crystal & space group & case & functional & remark & result \\
\hline
(110)-oriented Mn$_2$Fe$_3$Pt$_2$Ni$_3$ surface & P4mm & 5.5 Å film & HSE06 & not the ground state; doubtful & electronic density of states near the Fermi level (within about 0.2 eV) 0.226 states/eV per atom; spin polarisation of the electronic states near the Fermi level 5.38 % \\
(001)-oriented Pd$_4$Au$_5$ surface & Immm & 11.9 Å film & PBEsol & - & surface energy γ 1.8 J m⁻² \\